r²SCAN+rVV10 gives NbSeI3 (space group C2/c) a shear modulus of 8.3 GPa, a Young's modulus of 21.5 GPa, a Poisson ratio of 0.30, a density of 5.43 g/cm³, a hydrostatic bulk modulus of 15.8 GPa and a universal anisotropy index of 3.7. HSE06 gives Na$_{3}$Cu$_{3}$P$_{2}$ (space group R$\bar{3}$m, No. 166) a theoretical least direct gap of 1.33 eV and a theoretical band gap with spin-orbit coupling of 0.98 eV. r2SCAN gives Ni$_{5}$Ir$_{2}$Ga (space group Fmmm, No. 69) a mean Bader charge (Ni) of 0.09 e, a mean Bader charge (Ir) of -0.49 e and a mean Bader charge (Ga) of 0.51 e. r²SCAN + spin-orbit coupling predicts that RbK3(SeO4)2 (space group P-3m1) has a r2SCAN gap with the coupling of 4.60 eV. r2SCAN predicts that tetragonal KHF$_{2}$ has an electron mass (in the ab plane) of 0.58 m_e and an electron mass (along c) of 0.58 m_e. r2SCAN gives CaAlOsO$_{6}$ (space group P$\bar{3}$1c, No. 163) a formation energy of -2.19 eV per atom. r2SCAN predicts that CaGa$_{2}$Se$_{2}$S$_{2}$ (space group Cccm, No. 66) has a band centre from the valence band top (filled shells, S 3p) of -2.17 eV. r2SCAN gives HgBeS2 (space group Pmn21) an electron effective mass of 0.27 electron masses. r2SCAN predicts that Sr2AmVO6 (space group Fm-3m) has a mean Bader basin volume (Sr) of 17.3 Å³, a mean Bader basin volume (Am) of 15.2 Å³, a mean Bader basin volume (V) of 6.3 Å³ and a mean Bader basin volume (O) of 13.6 Å³. r²SCAN+rVV10 predicts that C12H26S2 (space group P-1) has a field gradient Vzz (S) of -24.0 ×10²¹ V/m², a field gradient's asymmetry (S) of 0.65, a quadrupole coupling size (S) of 40.2 MHz and a highest NQR line (S) of 21.5 MHz. r2SCAN predicts that Sr$_{7}$Mn$_{4}$O$_{15}$ (space group P2$_{1}$/c, No. 14) has a slowest magnon speed of 3.7 km/s. HSE06 gives MnPuCl$_{6}$ (space group C2/m, No. 12) a sizes of the largest moments within atomic spheres (Mn) of 4.46 μB and a sizes of the largest moments within atomic spheres (Pu) of 3.96 μB. HSE06 gives KAlS$_{4}$ (space group P$\bar{1}$, No. 2) a theoretical least direct gap of 3.03 eV and a theoretical band gap with spin-orbit coupling of 2.79 eV. r2SCAN predicts that LiSiF$_{5}$ (space group C2/c, No. 15) has a formation energy of -3.34 eV per atom. r2SCAN gives LaCuP (space group P$\bar{6}$m2, No. 187) a unscreened plasma energy of free electrons of 3.20 eV, a least unscreened plasma energy over polarisations of 2.84 eV, a lowest plasmon of 0.72 eV, an interband onset of 0.68 eV, a width of clear window above plasmon of 0.00 eV and a sunlight absorbed by an opaque piece of 58 %. r2SCAN gives AcAmB12 (space group P4/mmm) a mean Bader basin volume (Ac) of 21.4 Å³, a mean Bader basin volume (Am) of 19.9 Å³ and a mean Bader basin volume (B) of 8.7 Å³. r2SCAN gives V$_{2}$CrGe (space group P4$_{2}$/mmc, No. 131) a states at the Fermi level per eV per atom of its element (V 3d) of 0.72, a states at the Fermi level per eV per atom of its element (Cr 3d) of 0.50, a states at the Fermi level per eV per atom of its element (Ge 4s) of 0.009 and a states at the Fermi level per eV per atom of its element (Ge 4p) of 0.061. r2SCAN gives Li$_{2}$UTi$_{2}$S$_{6}$ (space group C2/m, No. 12) a formation energy of -1.65 eV per atom. r2SCAN gives Cu5Au6Zn (space group P2/m) a theoretical band gap with spin-orbit coupling of 0.00 eV. r2SCAN gives Au$_{7}$InAl$_{2}$ (space group I4/mmm, No. 139) (remark: metallic, and in good metals electrons carry most of the heat) a bulk over shear modulus of 5.20, a longitudinal sound speed of 3.31 km/s, a transverse sound speed of 1.30 km/s, a mean sound speed of 1.47 km/s, a Debye temperature of 166 K and a minimum lattice thermal conductivity of 0.47 W/(m K). r2SCAN gives Sr$_{3}$LuIrO$_{6}$ (space group R$\bar{3}$c, No. 167) a hole mass (in the ab plane) of 4.4 m_e and a hole mass (along c) of 1.0 m_e. r2SCAN predicts that MgNiRh$_{2}$ (space group I$\bar{4}$m2, No. 119) has a field gradient Vzz (Mg) of 0.33 ×10²¹ V/m², a field gradient's asymmetry (Mg) of 0.00, a quadrupole coupling size (Mg) of 1.61 MHz, a highest NQR line (Mg) of 0.482 MHz, a field gradient Vzz (Ni) of 0.19 ×10²¹ V/m² and a field gradient's asymmetry (Ni) of 0.00. r2SCAN gives SrCaB$_{2}$O$_{5}$ (space group Pbca, No. 61) a field gradient Vzz (Sr) of -6.49 ×10²¹ V/m², a field gradient's asymmetry (Sr) of 0.96, a quadrupole coupling size (Sr) of 47.8 MHz, a highest NQR line (Sr) of 7.34 MHz, a field gradient Vzz (Ca) of 1.33 ×10²¹ V/m² and a field gradient's asymmetry (Ca) of 0.58. r2SCAN gives monoclinic NiP$_{2}$ (space group C2/c, No. 15) a bulk modulus of 120 GPa. r2SCAN gives LiPt$_{2}$CdGa$_{2}$ (space group P$\bar{3}$m1, No. 164) an electrons per atom (filled shells, Pt 5d) of 9.1, a band centre from the Fermi level (filled shells, Pt 5d) of -3.56 eV, an electrons per atom (filled shells, Cd 4d) of 9.9, a band centre from the Fermi level (filled shells, Cd 4d) of -9.31 eV, an electrons per atom (filled shells, Ga 4s) of 1.3 and a band centre from the Fermi level (filled shells, Ga 4s) of -7.06 eV. r2SCAN gives Hf$_{2}$CoAl$_{8}$ (space group P4/mmm, No. 123) a bulk modulus of 120 GPa. r2SCAN predicts that ScHfRhIr (space group F$\bar{4}$3m, No. 216) has a nearest neighbours (Hf–Rh) of 2.80 Å, a nearest neighbours (Sc–Ir) of 2.80 Å and a nearest neighbours (Sc–Rh) of 2.80 Å. r2SCAN gives cubic Laves phase HfCo$_{2}$ a states at the Fermi level of 0.43 per eV per atom. r2SCAN gives Y$_{2}$CoSn$_{6}$ (space group Cmmm, No. 65) an electrons per atom (filled shells, Y 4d) of 2.2, a band centre from the Fermi level (filled shells, Y 4d) of -2.12 eV, an electrons per atom (filled shells, Co 3d) of 8.1, a band centre from the Fermi level (filled shells, Co 3d) of -1.23 eV, an electrons per atom (filled shells, Sn 5s) of 1.4 and a band centre from the Fermi level (filled shells, Sn 5s) of -7.34 eV. r2SCAN gives Sc2AuZn (space group Fm-3m) a formation energy of -0.64 eV per atom. r²SCAN+rVV10 gives Tm$_{2}$H$_{2}$BrCl$_{3}$ (space group P3m1, No. 156) a hole mass (in the ab plane) of 2.0 m_e and a hole mass (along c) of 2.5 m_e. r2SCAN gives BaSrPbO$_{4}$ (space group Cmcm, No. 63) an energy above hull of 54 meV/atom, a cohesive energy of 4.76 eV/atom, a density of 6.92 g/cm³ and a formation energy with spin-orbit coupling of -2.156 eV/atom.